| Formula | System | Theory | Remark | Result |
|---|---|---|---|---|
| h-BN | Sb_B defect | r2SCAN+rVV10 | - | nearest-neighbor Sb-N distance (charge state +2) 1.89 angstrom; off-center displacement of Sb (charge state +2) 1.16 angstrom; nearest-neighbor Sb-N distance (charge state +1) 1.94 angstrom; off-center displacement of Sb (charge state +1) 0.96 angstrom; nearest-neighbor Sb-N distance (charge state 0) 1.98 angstrom; off-center displacement of Sb (charge state 0) 0.85 angstrom |
| polar orthorhombic (Pca21) HfO2 with Mg on 3.12% of the cation sites and compensating vacancies on 1.56% of the O sites | (001) film at -2% biaxial strain, one quasi-random Hf31MgO63 cell, uniform polarization reversal with oxygen crossing the cation planes, through Pbcm | DFT (r2SCAN) | not checked against measurements | ferroelectric switching barrier 151.5 meV per formula unit; relative energy of the reversed state (initial state = 0, dopants not redistributed) -0.1 meV per formula unit; Ps along c (ΔP/2) 66.5 μC cm⁻² |
| amorphous mixed oxide of indium, gallium and zinc in the atomic proportions 2:1:3 | Zn atom (neighbours O at 2.00, 2.01 and 2.08 Å; H at 1.58 Å; nearest metal Zn at 3.08 Å; 1.58 Å from the defect) at interstitial H (charge -1; as H on metal; nearest metals Zn at 1.6 Å, Zn at 1.9 Å, Zn at 2.8 Å, Zn at 3.0 Å and In at 3.1 Å) | DFT (r2SCAN) | such values missed their lab check; a learned potential made the glass; the structure isn't a minimum in HSE06; usually not the lowest form at this charge; the sign means little, as η is near 1 | nuclear quadrupole coupling constant C_Q of ⁶⁷Zn 16.0 MHz; quadrupole asymmetry parameter η 0.93 |
| indium zinc oxide (amorphous, 1 In per 1 Zn) | O atom (bonded to 1 In and 3 Zn; 3.84 Å from the defect) at interstitial H (charge -1; as a hydroxyl; nearest metals Zn at 2.7 Å, In at 2.7 Å, In at 2.8 Å, Zn at 2.8 Å and In at 3.0 Å) | DFT (r2SCAN) | such values missed their lab check; a learned potential made the glass; it may ionize in a larger cell; metals trap two of the electrons, and in HSE06 such forms are almost never as stable as charge +1; includes a lasting rearrangement of the glass | C_Q (e²qQ/h) of ¹⁷O -1.71 MHz; quadrupole asymmetry parameter η 0.62 |
| the gas-phase dissociation SiI(NMe2)3 → SiI(NMe2)2 + NMe2 | - | ωB97M-V//ωB97X-D3(BJ) | not checked against measurements | dissociation energy at 0 K 4.17 eV |
| gaseous ZrCl4(thf) | name: tetrachloro(tetrahydrofuran)zirconium | ωB97X-D3(BJ) | - | zero-point vibrational energy (ZPVE) 3.413 eV |
| breaking of the Si-O bond in a cluster model of SiO₂, Si(OSiH₃)₂F-OSiH₃, by H₃PO₄ with H₃O⁺ participation in the aqueous phase | 3 further explicit waters, etchant at 1 mol/L, its parts already together, associative path | ωB97M-V/C-PCM//B3LYP-D4 | this method missed its lab check | free energy of activation ΔG_act (25 °C, max. rise from reactants or any prior minimum) 67.9 kJ/mol; log10 of the Eyring rate constant per bond (s⁻¹) at 25 °C and 1 M preassociated etchant 0.9 |
| a-In-Zn-O (In:Zn = 1:5) containing an H_i defect | 24 sampled sites that can trap electrons, Fermi level at the conduction band minimum | DFT (r2SCAN) | a learned potential made the glass | share of sites most stable in charge state +1 100 % |
| a shorted capacitor of tetragonal (P4mm) PbTiO3 (001) between Cr(001) electrodes | 17 cation planes thick, ending in TiO2, bcc Cr strained to fit the film, abrupt single-domain model, planes counted from the interface that the polarization points away from | r2SCAN+rVV10 | not checked against measurements | average atoms-in-molecules (AIM) charge per cation in cation layer 13 2.29 e; average atoms-in-molecules (AIM) charge per cation in cation layer 14 1.43 e; average atoms-in-molecules (AIM) charge per cation in cation layer 15 2.28 e; average atoms-in-molecules (AIM) charge per cation in cation layer 16 1.44 e; average atoms-in-molecules (AIM) charge per cation in cation layer 17 1.81 e |
| Ag | migration of the hydrogen interstitial, path: the lowest for long-range travel | DFT-PBEsol | a rival form or path lies close; this method missed its lab check | activation energy for migration under hydrostatic strain, volume change -1.5% 0.257 eV; activation energy for migration under hydrostatic strain, volume change +1.5% 0.216 eV; migration energy at -2% biaxial strain in the (111) plane for the most favorable orientation 0.249 eV; migration energy at +2% biaxial strain in the (111) plane for the most favorable orientation 0.175 eV; migration energy at -1% strain under uniaxial stress along [100], most favorable orientation 0.239 eV; migration energy at +1% strain under uniaxial stress along [100], most favorable orientation 0.234 eV |
| aqueous cleavage of the Si-B bond of SiH2(OH)-BH3⁻ (a cluster model of boron-doped silicon) by HF | 3 further explicit waters, etchant at 1 mol/L, direct path with no adduct | B3LYP-D4/C-PCM | this method missed its lab check | free energy rise between the two structures that determine the ωB97M-V barrier (25 °C) 67.9 kJ/mol |
| H₂O* on Mo(321) | - | RPBE//rev-vdW-DF2 | the same calculation in rev-vdW-DF2 missed its lab check on binding energies | harmonic Gibbs free energy of adsorption at 10 Pa and 200 °C 0.62 eV; harmonic Gibbs free energy of adsorption at 10 Pa and 300 °C 0.83 eV; harmonic Gibbs free energy of adsorption at 10 Pa and 400 °C 1.04 eV |
| gaseous IrI3 | name: iridium triiodide | ωB97M-V without VV10//ωB97X-D3(BJ) | a ground state's spin is unsure | μ_tot 0.79 D |
| ZnEt2 adsorbed on bare RuAl(110) | coverage 1.00 per nm², intact | rev-vdW-DF2 | the same calculation in r2SCAN+rVV10 missed its lab check; at best metastable, as a reacted form is lower in r2SCAN+rVV10 | binding energy to the surface (negative if bound) -1.66 eV |
| *Al(N(CH₃)₂)2 + *ScI₃ → *Al(N(CH₃)₂)2I + *ScI₂ step over the Al–Sc-terminated Al₃Sc (111) facet | - | RPBE//rev-vdW-DF2 | - | reaction barrier referenced to the separately adsorbed reactants 1.21 eV |
| F interstitial in amorphous In-Ga-Zn-O (In:Ga:Zn = 2:3:1) | at a site where it rests at charge -1 as a fluoride ion, with F bonded to Ga at 1.90 Å, In at 2.32 Å, In at 2.39 Å, Fermi level at the conduction band minimum, against ½F2 | hybrid DFT (HSE06) | a learned potential made the glass; not checked against measurements; one site in one model | formation energy at charge -1 -2.69 eV |
| substitutional F on the O site in the W(001)/orthorhombic Hf₀.₅Zr₀.₅O₂/W(001) stack | 2.1 Å from the electrode's outer plane at interface 1, at a site bonded to 2 Hf + 1 W, 7.5×10¹³ per cm² | DFT-PBEsol | one site in one model; not checked against measurements | formation energy with the electron reservoir at the electrode Fermi level and F₂ and O₂ molecules as the atomic reservoirs 0.64 eV |
| reaction Al(CH3CH(CH2)CH3)(N(CH3)2)* → Al(CH3CH(CH2)CH3)* + N(CH3)2* on Al-terminated γ-TiAl(110) | - | rev-vdW-DF2 | - | breaking Al-N bond distance at the TS 3.36 angstrom; TS imaginary mode frequency with a frozen slab (absolute value) 80 1/cm; net atomic Bader charges summed over the adsorbate in the transition state -0.89 e; ΔE_ZPE‡ for the forward reaction -0.03 eV |
| initially bare Si0.5Ge0.5(100), with buckled dimers (p(2×2)), after adsorbing 13.1 Br per nm² | 1.23 nm² cell | r2SCAN+rVV10 | a rebuilt layer, which a real surface needn't reach; from a provisional projection; one random arrangement of the alloy | mean ICOHP per Br-Si bond, added Br with 1 Si neighbors -6.38 eV; mean BO(Br–Si) by ICOBI, added Br bonded to 1 Si 0.92 |
| hydroxylated (0001) surface of α-Al₂O₃, carrying 15.3 bridging OH per nm², with 4.4 HCl per nm² adsorbed | 1.37 nm² cell | r2SCAN+rVV10 | from a provisional projection | mean ICOHP per Cl-H bond, added Cl with 1 H neighbors -6.18 eV; mean BO(Cl–H) by ICOBI, added Cl bonded to 1 H 0.67 |
| HF-treated bixbyite In₂O₃(111) (bare before treatment, 3.4 HF/nm² adsorbed) | 1.78 nm² cell | r2SCAN+rVV10 | a rebuilt layer, which a real surface needn't reach; from a provisional projection | mean ICOHP per F-In bond, added F with 2 In neighbors -3.02 eV; mean BO(F–In) by ICOBI, added F bonded to 2 In 0.30 |
| reaction SiClCH₂CHCH₂* → CH₂CHCH₂* + SiCl* on Si-terminated PtSi(011) (axes b < a < c) | - | r2SCAN+rVV10//rev-vdW-DF2 | the same calculation in rev-vdW-DF2 missed its lab check; the barrier may be far too high, as the path may not begin at the reactant's lowest pose | activation energy from the adsorbed reactant 0.80 eV |
| gas-phase dissociative ionization e⁻ + Ta(NtBu)(NEt2) → Ta(NEt2) + NtBu⁺ (rearranged) + 2 e⁻ | - | ωB97M-V//ωB97X-D3(BJ) | not checked against measurements | thermochemical threshold Eth(0 K) 11.83 eV |
| 4H-SiC | Ge_Si defect, 4H polytype, hexagonal (h) Si site, neutral, 1e20 defects/cm³, averaged over directions | r2SCAN + T-matrix and Boltzmann transport | this method missed its lab check | kL (T = 300 K, boundary scattering length 20 nm) 26.2 W/(m K); kL (T = 300 K, boundary scattering length 100 nm) 57.7 W/(m K); kL (T = 300 K, boundary scattering length 1000 nm) 109 W/(m K) |